First-principles data

[PBE] O4PTa (#65): enthalpy of formation = -1.86 eV per atom
[WC] NbO4Zr (#26) (remark: doubtful: it includes the strain energy of another functional's geometry): enthalpy of formation = -3.07 eV per atom